Simulation summary

formula, space group, case, theory, remark, surface energy [J/m²], experiment
tetragonal LaRu2GeSi (100) surface, I4mm, slab thickness = 4.2 Å, DFT-HSE06, doubtful: it includes the strain energy of another functional's geometry, 2.05, -
rhombohedral SrLaTeSe (11-20) surface, R3m, slab thickness = 4.4 Å, PET-OMat-S (machine-learned potential), -, 0.58, -
PuIn, P4/mmm, "(110) surface, 6.6 Å film", DFT-r2SCAN, -, 0.83, -
LuAu3, Pmmn, "(100) surface, 7.4 Å film", DFT-HSE06, doubtful: it includes the strain energy of another functional's geometry, 1.02, -
trigonal CsCaSbCl6 (11-20) surface, P312, slab thickness = 3.5 Å, DFT-r2SCAN, -, 0.22, -
orthorhombic CdZn4Se3Te2 (010) surface, Imm2, slab thickness = 8.4 Å, DFT-r2SCAN, doubtful: it includes the strain energy of another functional's geometry, 0.34, -
tetragonal TiMo2 (110) surface, I4/mmm, slab thickness = 6.6 Å, DFT (LDA), doubtful: it includes the strain energy of another functional's geometry, 3.02, -
AgAlO2, I-42d, "(110) surface, 5.2 Å film", DFT-PBEsol, -, 1.34, -
Nb3W4, R-3m, "(0001) surface, 12.9 Å film", WC, doubtful: it includes the strain energy of another functional's geometry, 3.37, -
orthorhombic Ca2Pt2Sn (100) surface, Immm, slab thickness = 4.4 Å, DFT-PBEsol, -, 1.00, -
monoclinic Al2O3 (110) surface, C2/c, slab thickness = 9.3 Å, MACE-MPA-0 (machine-learned potential), -, 1.21, Al2O3 (phase not stated): mean surface energy 0.905 J/m² (face)
rhombohedral Y3Sc2 (11-20) surface, R-3m, slab thickness = 3.4 Å, PET-OMat-S (machine-learned potential), -, 1.16, -
monoclinic Rb3As2 (110) surface, C2/c, slab thickness = 18.9 Å, DFT-PBEsol, -, 0.21, -
monoclinic W5Mo (100) surface, C2/m, slab thickness = 14.2 Å, PET-OMAD-S (machine-learned potential), -, 4.29, -
trigonal NiAu2Sb6 (11-20) surface, P-31m, slab thickness = 13.6 Å, DFT-r2SCAN, -, 0.56, -
tetragonal SrZn2Ge2 (100) surface, P4/nmm, slab thickness = 4.3 Å, DFT-r2SCAN, -, 0.81, -
hexagonal Sc3MnAl3Si2 (10-10) surface, P-62m, slab thickness = 22.8 Å, DFT (LDA), not the ground state; doubtful: it includes the strain energy of another functional's geometry, 1.88, -
Ti2NbSn, Cmcm, "(110) surface, 10.4 Å film", vdW-DF3-opt2, doubtful: it includes the strain energy of another functional's geometry, 1.73, -
V5Se4, I4/m, "(101) surface, 12.3 Å film", DFT-PBEsol, -, 1.52, -
hexagonal CsPo (11-20) surface, P6_3/mmc, slab thickness = 12.4 Å, PET-MAD-S 1.6 (machine-learned potential), -, 0.22, -
FeCo5, P-62m, "(10-10) surface, 7.4 Å film", DFT-PBEsol, -, 2.86, -
Ti2GeN, R-3m, "(11-20) surface, 4.5 Å film", PET-OMat-S (machine-learned potential), -, 1.72, -
monoclinic InGeTe3 (100) surface, P2_1/m, slab thickness = 11.1 Å, DFT-PBEsol, -, 0.16, -
orthorhombic Cd2ZnSe3 (010) surface, Imm2, slab thickness = 12.6 Å, DFT-HSE06, -, 0.32, -